DFT results

Task: estimate the HSE06 hybrid DFT result for ordered Cs1.5Rb0.5LiP (Pm).
Answer: calculated smallest direct gap 1.580 eV

Task: estimate the mBJ result for Li$_{4}$BaP$_{2}$ (R$\bar{3}$m).
Answer: calculated smallest direct gap 2.034 eV

Q: What does r2SCAN+D3(BJ) give for ordered Sr$_{0.25}$Ca$_{0.75}$S (P4/mmm)?
A: The calculated smallest direct gap is 2.787 eV.

Q: What does DFT (PBEsol) give for AlGaTe$_{5}$ (I$\bar{4}$)?
A: The calculated smallest direct gap is 1.120 eV.

Task: estimate the r2SCAN0+SOC result for In7PAs4Sb2 (R3m) (remark: doubtful: the k-mesh, or the interpolation on it, may be too coarse).
Answer: calculated smallest direct gap 0.400 eV

Task: estimate the CAM-B3LYP+SOC result for Na$_{2}$TiTeO$_{6}$ (R$\bar{3}$).
Answer: calculated smallest direct gap 7.080 eV, shear modulus (Hill average) 90.81 GPa, Young's modulus (Hill average) 231.6 GPa, elastic constant C11 329.4 GPa, elastic constant C12 97.00 GPa and elastic constant C13 96.57 GPa

Q: What does revM06 give for ordered Hf$_{0.5}$Zr$_{0.5}$O$_{2}$ (Cmmm) (12 GPa)?
A: The calculated smallest direct gap is 7.603 eV.

Q: What does HISS+SOC give for SrLaKSSe$_{2}$ (Cmcm)?
A: The calculated smallest direct gap is 3.402 eV.